When C10H20I2Si2 (P-1) is calculated with r2SCAN with spin–orbit coupling, the VB spin splitting is 0.00 meV, the VB spin-splitting coefficient α is 0.00 eV Å, the conduction-band spin splitting is 0.00 meV and the conduction-band spin-splitting coefficient α is 0.00 eV Å.